Computed values

CdTe (F-43m, cubic) ((111) biaxial tension, equal in-plane strains, zero out-of-plane normal stress) was studied in DFT-r2SCAN, where its length of the most stretched Cd–Te bond at 0% biaxial strain equals 2.838 angstrom, its length of the most stretched Cd–Te bond at 0.8% biaxial strain equals 2.849 angstrom, its length of the most stretched Cd–Te bond at 2% biaxial strain equals 2.867 angstrom, its length of the most stretched Cd–Te bond at 4% biaxial strain equals 2.901 angstrom, its length of the most stretched Cd–Te bond at 6% biaxial strain equals 2.939 angstrom and its length of the most stretched Cd–Te bond at 8% biaxial strain equals 2.980 angstrom.